DFT results

CuCrO₄ (copper chromate) (#63) by DFT (r2SCAN) → band gap of the r2SCAN run from which G0W0 starts 0.68 eV
Ba2NbO3N (Pnma), start: r²SCAN by derived from DFT (r2SCAN) → band gap of the r2SCAN run from which G0W0 starts 3.52 eV
ordered AlAs₀.₈₇₅P₀.₁₂₅ (#216) by derived from DFT (r2SCAN) → band gap of the r2SCAN run from which G0W0 starts 1.74 eV
ZrLiKSe₃ (#63) by derived from DFT (r2SCAN) → band gap of the r2SCAN run from which G0W0 starts 1.23 eV